DFT results

[PBE] tetragonal EuAl₄ (I4/mmm, #139) (remark: doubtful): density of electronic states g(E) within roughly 0.2 eV on either side of the Fermi level = 0.399 states/eV per atom, DOS spin polarization near EF = 31.38 %
[PBE+D3(BJ)] monoclinic Hf₃ZrSe₇Te (Cm, #8), sheet, thickness of 2 layers (remark: doubtful): density of electronic states g(E) within roughly 0.2 eV on either side of the Fermi level = 0.091 states/eV per atom
[revPBE] cubic potassium (Im3̄m, #229): density of electronic states g(E) within roughly 0.2 eV on either side of the Fermi level = 0.649 states/eV per atom, mean magnitude of the group velocity on the Fermi surface = 9.274 10⁵ m/s
[PBE] cubic niobium carbide(001), 11.2 Å slab: density of electronic states g(E) within roughly 0.2 eV on either side of the Fermi level = 0.368 states/eV per atom
[PBEsol] monoclinic Ni₂GeSi(001) (P2₁, #4), 4.6 Å slab: density of electronic states g(E) within roughly 0.2 eV on either side of the Fermi level = 0.419 states/eV per atom
[PBE] monoclinic Hf₆Al₂CN(110) (C2/m, #12), 12.7 Å slab: density of electronic states g(E) within roughly 0.2 eV on either side of the Fermi level = 0.761 states/eV per atom
[LDA] 1T-vanadium disulfide, sheet, number of layers: 1: density of electronic states g(E) within roughly 0.2 eV on either side of the Fermi level = 0.768 states/eV per atom
[LDA] HfC, (001) film, about 12 Å thick, with Zr for the outermost Hf: density of electronic states g(E) within roughly 0.2 eV on either side of the Fermi level = 0.161 states/eV per atom
[WC] LuScPCl (R3m): density of electronic states g(E) within roughly 0.2 eV on either side of the Fermi level = 0.406 states/eV per atom, mean magnitude of the group velocity on the Fermi surface = 4.447 10⁵ m/s
[PBE] Ti2AlN (P63/mmc), (11-20) surface, 7.4 Å film: density of electronic states g(E) within roughly 0.2 eV on either side of the Fermi level = 0.625 states/eV per atom
[PBEsol+D3(BJ)] tetragonal Ca₂Au₂Pb(100) (P4/mbm, #127), 11.9 Å slab (remark: doubtful): density of electronic states g(E) within roughly 0.2 eV on either side of the Fermi level = 0.484 states/eV per atom
[PBE+D3(BJ)] monoclinic PdNb₂O₃S₃ (Cm, #8): density of electronic states g(E) within roughly 0.2 eV on either side of the Fermi level = 0.131 states/eV per atom